Simulation summary

Within LAK on r2SCAN geometries, an In atom (bonded to 5 O; 3.25 Å from the defect) at an O vacancy holding one H (charge +1; as H on metal; the missing O was bonded to 1 In and 2 Zn; nearest metals Zn at 1.9 Å, Zn at 2.0 Å, In at 2.1 Å, In at 3.3 Å and Ga at 3.4 Å) in amorphous oxide with a metal composition of In:Ga:Zn = 3:1:2 (remark: such values missed their lab check, which had only other elements; a learned potential made the glass) is found to have a ¹¹⁵In quadrupole coupling C_Q (eQV_zz/h) of -184 MHz.

Within RPBE, the Cu_{Ta}–V_{Ta} complex in rocksalt TaC (space group Fm-3m) (minimum-energy geometry along the jump path) (remark: a rival form or path lies close; not checked against measurements) is found to have an Ω_rel of -2.9 Å3.

gaseous TaCl4(Me-amd) (name: tetrachloro(N,N'-dimethylacetamidinato)tantalum) was studied in G0W0@ωB97X-D3(BJ)//ωB97X-D3(BJ) (remark: not checked against measurements), where its BE of occupied level 13 (levels counted from the highest, degeneracies grouped) equals 14.8 eV, its BE of occupied level 14 (levels counted from the highest, degeneracies grouped) equals 14.8 eV, its BE of occupied level 15 (levels counted from the highest, degeneracies grouped) equals 15.4 eV, its BE of occupied level 16 (levels counted from the highest, degeneracies grouped) equals 16.5 eV, its BE of occupied level 17 (levels counted from the highest, degeneracies grouped) equals 17.3 eV and its BE of occupied level 18 (levels counted from the highest, degeneracies grouped) equals 18.4 eV.

Within PBEsol (partly with r2SCAN force constants) + T-matrix and Boltzmann transport, La on Ga's site in wurtzite GaN (space group P63mc) (charge +1, 1 unpaired electron, no free-carrier scattering, 1e20 defects/cm³, averaged over directions) (remark: the same calculation in r2SCAN missed its lab check on dopants that give free carriers; leaves out scattering by the defect's spin or reorientation; rough, as its electronic state depends on the k-points; sensitive to a small gap between the defect's levels) is found to have a lattice thermal conductivity κL at 300 K in the mass-only approximation for defect scattering of 138 W m⁻¹ K⁻¹.